Q: What does HSE06-D3//r²SCAN+rVV10 give for WF6 on dried a-SiO2, free OH density 1.4 × 10¹⁴ cm⁻², with strained, exposed Si (coverage 0.69 per nm², reacted: split into WF5 (on O) and F (on Si), 1 W-F bond opened) (remark: the same calculation in r2SCAN+rVV10 missed its lab check; one small patch, and a learned potential made the glass; the surface is metastable, as it has a lower form; other products may be lower)?
A: The reactive chemisorption energy, gas-phase reference (negative = exothermic) is -3.74 eV.

Q: What does r²SCAN+rVV10 give for Ta(NMe2)5 adsorbed on Si(100)-(2×1), with one F on each dimer atom (coverage 0.85 per nm², reacted: split into TaC8H24N4F (with F from the surface, unbound) and C2H6N (on Si), 1 Ta-N bond opened) (remark: not checked against measurements; other products may be lower)?
A: The reactive chemisorption energy, gas-phase reference (negative = exothermic) is -1.61 eV.